Simulation summary

aqueous cleavage of the Si-O bond of Si(OSiH3)2(O⁻)-OSiH3 (a cluster model of SiO2 in an alkali) by water, associative pathway in pure water, 3 extra explicit H2O; ωB97M-V/SMD//B3LYP-D4 (remark: this method missed its lab check; the change with temperature is unreliable); Gibbs free energy barrier at 80 °C (largest rise from the reactants or any preceding minimum): 71.0 kJ/mol; per-bond log10 TST rate (rate in s⁻¹) in water alone at T = 80 °C: 2.4; Gibbs free energy barrier at 160 °C (largest rise from the reactants or any preceding minimum): 74.4 kJ/mol; per-bond log10 TST rate (rate in s⁻¹) in water alone at T = 160 °C: 4.0
HfZrO4 (Pc, monoclinic), substitutional carbon impurity at the oxygen site adjacent to a substitutional carbon impurity at the oxygen site, polar orthorhombic phase, Hf and Zr in alternate (001) planes, charge +1, spin 1/2, on the O site with 2 Hf and 2 Zr at a mean 2.19 Å and the O site with 2 Hf and 2 Zr at a mean 2.19 Å, about C1 symmetry, nucleus: O with 2 Hf at 2.11 to 2.24 Å and 2 Zr at 2.12 to 2.37 Å, 3.5 Å from the atom with the most spin; HSE06 (remark: this charge is never the stable one); smallest-magnitude principal value of the ¹⁷O hyperfine tensor: -8.69 MHz; ¹⁷O principal hyperfine coupling constant (middle by magnitude): -8.82 MHz; ¹⁷O A-tensor eigenvalue of largest magnitude: -19.0 MHz; core-polarization contribution to the ¹⁷O isotropic hyperfine coupling constant: 2.50 MHz
O vacancy with added H near the amorphous Al2O3/amorphous SiO2 interface, distance from interface 1 into the amorphous SiO2: 1.7 Å; HSE06 (remark: one site in one model; shallow levels aren't counted; the passivant doesn't stay bonded at the defect); equilibrium charge state for E_F = E_VBM of a-Al2O3: 3 e; q at E_F = E_CBM of amorphous Al2O3: -1 e
interstitial hydrogen near the interfaces of SiO2 with the two polar faces of 4H-SiC (model 3), 1.7 Å into the 4H-SiC from interface 1, the Si face, (0001), of 4H-SiC against SiO2, bonded to 1 C at charge +1, bonded to 3 Si at charge -1, Fermi level at the VBM of 4H-SiC, against H2 molecules; HISS (remark: one site in one model; not checked against measurements); formation energy of the +1 charge state: -0.21 eV; formation energy of the 0 charge state: 2.63 eV; formation energy of the -1 charge state: 4.45 eV
aqueous cleavage of the Si-C bond of SiF3-C≡CH (a cluster model of a low-k film, as made or after a plasma) by acid hydrolysis with H3O⁺, extra explicit waters: 3, etchant: 1 M, mechanism: associative, path: alternative to the lowest found; PBE0-D3(BJ)/SMD//B3LYP-D4 (remark: this method missed its lab check; probably too high, as the hydronium must stay beside the bond); Gibbs free energy barrier at 25 °C (largest rise from the reactants or any preceding minimum): 128.2 kJ/mol
β-ZrF4(100) with one added ZrF4 unit, ligand transfer F* + HBr → Br* + HF, which hands Br to the added Zr atom (originally bonded to 6 F), 1.54 nm² slab cell; HSE06-D3(BJ)//r2SCAN+rVV10 (remark: r2SCAN+rVV10 missed its lab check on barriers; a more strongly bound state lies off this path); effective barrier including desorption, defined as the largest rise from any state to a later state: 0.68 eV
Ni3Al (Pm-3m, cubic), L12-ordered, fully relaxed [111] tensile test; PBEsol (remark: past the first instability in PBEsol); minimum Ni–Ni distance at maximum stress among atoms that are neighbors in the unstrained crystal: 2.42 Å; longest Ni–Ni bond length at peak stress (bonds as defined in the unstrained crystal): 2.90 Å; min. Ni-Al distance at max. stress (neighbors defined at zero strain): 2.42 Å; longest Ni-Al distance at maximum stress among pairs that are neighbours in the undeformed lattice: 2.90 Å
amorphous gallium zinc oxide (1:1 Ga:Zn) with one O replaced by F, 6-site mean, nearest neighbours of the replaced O: 2 Ga, 1 Zn; HSE06 (remark: a learned potential made the glass; not checked against measurements; some of its traps are shallow in r2SCAN, and may ionise in a larger cell); E_CBM - E(+/−): -0.16 eV
amorphous MgSiO3, reaction Mg-O + NH3 → Mg-NH2 + H-O of one molecule with one Mg-O bond, at one 1.91 Å bond picked for a low transition state, with the attacked Mg bonded to 5 O, and the leaving O to 1 Si and 2 Mg at angles of 88° and 170° to the bond; PBE0-D3(BJ) on r2SCAN+rVV10 geometries (remark: the same calculation in r2SCAN+rVV10 missed its lab check on reaction energies; a learned potential made the glass; other bonds change too; the search is unsure in glasses with a metal; the attacked bond doesn't fully break); reaction energy relative to the gas-phase molecule and the pristine glass (negative = exothermic): -0.31 eV
ZB GaAs, substitutional zirconium impurity at the gallium site, charge 0, spin 1/2, about D2 symmetry, nucleus: Ga with 4 As at 2.44 to 2.46 Å, 4.05 Å from the atom with the most spin, mean of 4 alike; HSE06; Voronoi spin population of the atom: 0.012 electrons; net s-electron spin within the atom's projector augmented-wave sphere: 0.007 electrons; N_p↑ − N_p↓ in the atom's PAW sphere: 0.005 electrons
amorphous In-Ga oxide (In:Ga = 3:1), O atom (bonded to 3 In at 2.03 to 2.16 Å), defect-free, quenched sample 6; r2SCAN (remark: such values missed their lab check; a learned potential made the glass); ¹⁷O quadrupole coupling constant (C_Q): 5.89 MHz; electric field gradient asymmetry parameter: 0.30
pristine Mo(110), band of the umbrella of CH3 bonded to Ga and Mo (one mode per cell) at the reacting site after the step GaMe3 → GaMe2* + Me*, 1.1 nm² per periodic cell; rev-vdW-DF2 (remark: not checked against measurements; the product may have lower forms); surface-normal component of the infrared intensity per cell: 0.1 km/mol
ZnEt2 adsorbed on bare monoclinic ZrO2(001), molecular adsorbate, areal density 0.93 nm⁻²; HSE06-D3//r2SCAN+rVV10 (remark: not checked against measurements; the surface is metastable, as it has a lower form); binding energy to the surface (negative if bound): -1.92 eV
Re (P63/mmc), Nb migration by the vacancy mechanism, on Re's site, paired with a vacancy of Re; r2SCAN; Q_Bader(Nb), lowest-energy state: 1.12 e; magnetic moment of the niobium atom in the minimum-energy configuration: 0 μB; relaxation volume in the lowest-energy state: -1.5 Å^3; closest Nb-Re contact in the lowest-energy structure: 2.71 Å
α-cristobalite SiO2(101) slab bearing 4.9 single silanols (≡Si-OH) per square nanometer of surface, band of the O-H stretch of OH bonded to Hf (the highest in wavenumber of 3 such; one mode per cell) at the reacting site before the step Hf-O-H* + GaMe3 → Hf-O-GaMe2* + CH4 (earlier: HfCl4 binds at O-H and loses Cl as HCl, then H2O replaces the grafted group's Cl with OH, releasing HCl (three times)), 1.6 nm² per periodic cell; rev-vdW-DF2 (remark: not checked against measurements); surface-normal component of the infrared intensity per cell: 99 km/mol
wurtzite AlN (P63mc), Ca on Al's site next to Zr on Al's site, in its lowest form at each charge; HSE06 (remark: not checked against measurements); algebraically smallest eigenvalue of P_ij, the elastic dipole tensor, in the 0 charge state (positive if the crystal expands): 19.7 eV; intermediate principal elastic dipole component, charge 0 (sign convention: positive = expansive): 31.3 eV; largest principal value of the elastic dipole tensor in charge state 0 (positive for lattice expansion): 31.4 eV
bare Co(0001), surface Co atom (bonded to 9 Co, and to O of the adsorbate; 0.1 Å above the adsorbate-free surface's top heavy atom; one of 2 alike) beside intact adsorbed butanal, coverage 1.19 per nm²; PBEsol ΔSCF on r2SCAN+rVV10 geometries (remark: its lab check passed, but had no case like this; about the mean of a spin-split line); Co 2p3/2 CLS relative to the substrate component: -0.15 eV
TaN (P-62m, hexagonal), diffusion of interstitial fluorine, kick-out of N by F, fastest direction, nearly isotropic; RPBE + harmonic transition-state theory on rescaled r2SCAN geometries and vibrations (remark: not checked against measurements; a lower path may have been missed); log₁₀ D (D in m²/s) at 100 °C: -60.5; log₁₀ D (D in m²/s) at 400 °C: -36.0; log₁₀ D (D in m²/s) at 800 °C: -24.7; diffusion E_a (local Arrhenius slope, 400 °C): 4.07 eV; common logarithm of the diffusion frequency factor D₀ in m²/s at 400 °C: -5.6
antipolar orthorhombic (Pbca) Hf0.5Zr0.5O2 with Li on 6.25% of the cation sites and compensating vacancies on 4.69% of the O sites, stress-free, one quasi-random Hf15Zr15Li2O61 cell; PBEsol (remark: not checked against measurements; the polar phase is strongly distorted); relative energy with respect to the ferroelectric Pca2_1 phase: -5.3 meV per formula unit
otherwise unpassivated GaAs(110) surface, reaction H* + H* → H2(g) (recombinative desorption) at two bonded surface atoms (Al-H and As-H), in-plane supercell area 1.35 nm²; RPBE//r2SCAN+rVV10 (remark: r2SCAN+rVV10 missed its lab check on barriers; a higher saddle may lie on the way); E_a: 1.13 eV; reverse activation energy from the adsorbed products: 1.07 eV
Co diffusion along the Σ13 (510)[001] symmetric tilt grain boundary in fcc Cu; PBEsol (remark: the same calculation in r2SCAN missed its lab check); migration energy of the Co–vacancy pair on Cu sites along [001]: 0.91 eV; migration energy of the Co–vacancy pair on Cu sites along [1-50]: 1.45 eV; Co interstitial(cy) migration barrier along [001]: 0.31 eV; Co interstitial(cy) migration barrier along [1-50]: 1.81 eV
decomposition Al(CH3CH(CH2)CH3)2(EtCp)(a) → Al(CH3CH(CH2)CH3)2(a) + EtCp(a) on the (10-11) facet of Ni2Al3, Al-terminated; harmonic transition-state theory on optB88-vdW//rev-vdW-DF2 (remark: the same calculation in rev-vdW-DF2 missed its lab check on barriers); log10 of the reverse rate constant in s⁻¹ at 300 °C, per site at unit coverages: 5.2; log10 of the fraction of gas-phase collisions with the surface that lead to reaction at 300 °C: 0.0
gas-phase dissociation Sn(NMe2)⁺ → Sn + NMe2⁺ (rearranged); ωB97M-V//ωB97X-D3(BJ) (remark: not checked against measurements; an atom's spin-orbit lowering may be too small); E_diss at 0 K: 1.91 eV
gaseous Ni(CO)3(PMe3), name: tricarbonyl(trimethylphosphine)nickel; PBE0-D3(BJ)//ωB97X-D3(BJ) (remark: not checked against measurements; the double hybrid and the other functionals disagree; the ion is at best metastable; a dipole-bound anion wouldn't show in this basis); EA (adiabatic, anion made up of loosely associated fragments): 0.07 eV
solution-phase oxidation by HO2⁻ of the Ge–Si linkage in GeH2(SiH3)–SiH3 (a cluster mimicking SiGe, with water as solvent), 4 more waters included explicitly, 1 mol dm⁻³ etchant, oxidation proceeds stepwise; ωB97M-V/C-PCM//B3LYP-D4 (remark: this method missed its lab check); Gibbs energy ΔG of the post-reactive complex relative to the reactants at infinite separation (25 °C): -418.8 kJ/mol
diffusion of the pair of substitutional Cl and a vacancy on Si sites in bulk C54 TiSi2; r2SCAN (remark: this method missed its lab check); E_m: 1.16 eV
ZrSi2 (Cmcm, orthorhombic), dissolved Sb, chemical potentials bounded by the elemental phases or spontaneous vacancy formation, competing compounds not considered; optB86b-vdW on r2SCAN geometries (remark: not checked against measurements); equilibrium interstitial diffusion activation energy Q in the Zr-rich limit, measured from its lowest-energy site: 6.48 eV; equilibrium interstitial diffusion activation energy Q in the Si-rich limit, measured from its lowest-energy site: 5.48 eV
H-terminated Ge(100)-(2×1) (one H per dimer atom), etch step (*Ge)2(*GeH)Ge• + CCl4(g) → (*Ge)2(*GeH)GeCl + CCl3(g) (the dangling bond taking Cl from CCl4), A_cell = 1.28 nm²; transition-state theory on rev-vdW-DF2//r2SCAN+rVV10 (remark: r2SCAN+rVV10 missed its lab check on barriers; semilocal DFT tends to lower or remove radicals' barriers); log10(r/s⁻¹) for barrier crossing per vacant site from the gas at 1 Torr and 600 °C: 3.9
Mg3CdTe4 (P-43m, cubic), substitutional platinum impurity at the cadmium site, chemically ordered alloy, μ − μ_element = 0 eV for Pt and 0 eV for Cd; r2SCAN+rVV10 with HSE06 band edges (remark: an unsure finite-size correction; not checked against measurements); defect formation energy of the +3 charge state for E_F at the valence band edge: 2.48 eV
NbSi2 (P6222, hexagonal), free-standing 1.1 nm thick (0001) film, 5-layer slab; PBEsol on rescaled r2SCAN geometries (remark: not checked against measurements); formation energy per atom relative to the parent bulk crystal at 0 K: 0.416 eV per atom; surface excess energy based on nominal area at 0 K: 2.52 J m⁻²
Ce-substituted Pca2₁ HfO2, 12.5% of cation sites, (001) thin film, 0% epitaxial strain, one Hf28Ce4O64 SQS supercell, lowest unconstrained path found for ferroelectric switching of 32 f.u.; r2SCAN+rVV10 (remark: not checked against measurements); ferroelectric switching barrier: 43.1 meV per formula unit
zero-bias junction of w-Zn0.67Mg0.33O(0001) with C-terminated TiC(111) on both sides, N = 8 cation planes, ordered alloy, minority cation in zigzag chains, rock-salt TiC strained to the film, single domain, planes counted from the interface the polarization is directed away from; r2SCAN+rVV10 (remark: not checked against measurements; the electrode is strained by up to 6.1%; an electrode reconstructed; an interface reacted); layer-projected DOS at the Fermi energy, cation layer 1: 0.012 per eV per cation; layer-projected DOS at the Fermi energy, cation layer 2: 0.00027 per eV per cation; layer-projected DOS at the Fermi energy, cation layer 3: 1.6e-05 per eV per cation; layer-projected DOS at the Fermi energy, cation layer 4: 3.4e-06 per eV per cation; layer-projected DOS at the Fermi energy, cation layer 5: 1.5e-05 per eV per cation; layer-projected DOS at the Fermi energy, cation layer 6: 0.00035 per eV per cation